{"formula": "Ag2Cr3TaS8", "sg": "P1", "xc": "DFT-r2SCAN", "average volume per atom [Å3/atom]": 21.0}
{"formula": "tetragonal Ga3PtNi12", "sg": "P4/mmm, tetragonal", "xc": "DFT-r2SCAN", "elastic modulus c11 [GPa]": 280, "elastic modulus c12 [GPa]": 172, "elastic modulus c13 [GPa]": 168, "elastic modulus c33 [GPa]": 277, "elastic modulus c44 [GPa]": 123, "elastic modulus c66 [GPa]": 128}
{"formula": "rhombohedral TbLiS2", "sg": "R-3m, rhombohedral", "xc": "DFT-r2SCAN", "average Bader charge of Li [e]": 0.91, "average Bader charge of Tb [e]": 1.94, "average Bader charge of S [e]": -1.43}
{"formula": "orthorhombic VTi2O6", "sg": "Pnnm, orthorhombic", "xc": "r2SCAN+U", "first-order pressure coefficient of the electronic gap [meV/GPa]": -9.7, "calculated volume deformation potential of the band gap a_V [eV]": 1.48, "calculated direct band gap deformation potential ∂E_g,dir/∂ln V [eV]": 0.92, "log-log slope of magnetic moment versus volume": 0.34, "inverse volume compressibility [GPa]": 153}
{"formula": "Sc2IrAgGa4", "sg": "Amm2", "xc": "DFT-r2SCAN", "DOS at E_F [per eV per atom]": 0.39}
{"formula": "tetragonal AlZn3Sr2Ge4", "sg": "P-4m2, tetragonal", "xc": "DFT-r2SCAN", "enthalpy of formation [eV atom⁻¹]": -0.41}
{"formula": "monoclinic Pb2CuAs2O8", "sg": "C2/m, monoclinic", "xc": "DFT-r2SCAN", "calculated direct gap E_g^dir [eV]": 1.89, "calculated SOC-corrected band gap [eV]": 1.77}
{"formula": "K2B4O5(OH)4", "sg": "Pbcn", "xc": "r2SCAN+SOC", "spin splitting of the valence band [meV]": 0.00, "α (VB spin splitting) [eV Å]": 0.00, "conduction-band spin splitting [meV]": 0.00, "k-linear conduction-band spin-splitting coefficient [eV Å]": 0.00}
{"formula": "BaSrMgAg", "sg": "Amm2", "xc": "DFT-r2SCAN", "plasma frequency [eV]": 3.11, "rms band velocity at the Fermi level [×10⁵ m/s]": 4.59, "bulk resistivity × electron mean free path [×10⁻¹⁶ Ω m²]": 25.1, "minimum plasma energy ħω_p [eV]": 2.58, "ω_p,max [eV]": 3.53, "best-axis ρλ [×10⁻¹⁶ Ω m²]": 21.0}
{"formula": "tetragonal Zn2MoTi3", "sg": "P4/mmm, tetragonal", "xc": "DFT-r2SCAN", "enthalpy of formation [eV atom⁻¹]": -0.22}
{"formula": "tetragonal AuPdTi2", "sg": "P4/mmm, tetragonal", "xc": "DFT-r2SCAN", "titanium 3d density of states at the Fermi energy per eV per titanium atom": 1.15, "palladium 4d density of states at the Fermi energy per eV per palladium atom": 0.22, "gold 5d density of states at the Fermi energy per eV per gold atom": 0.16}
{"formula": "tetragonal PdRhNi", "sg": "I4mm, tetragonal", "xc": "DFT-r2SCAN", "calculated energy band gap [eV]": 0.00}